B3LYP-D4/C-PCM with 12 explicit outer waters predicts that [WO2(C9H6NO)(OH)2]⁻(aq) (octahedral, singlet, ligand bound by 1 phenolic O and 1 ring N; ligand, in any protonation state: 8-hydroxyquinolinate) has an average bond distance between W and the ligand's phenolic O of 2.120 Å, a W–N(ligand ring) bond length (mean) of 2.352 Å, an average W–O distance to the oxo ligands of 1.765 Å, a mean W–O(hydroxo) distance of 1.954 Å, a number of hydrogen bonds donated to outer-sphere water molecules of 2 and a hydrogen-bond number NHB (donor: outer waters, acceptor: solute) of 7.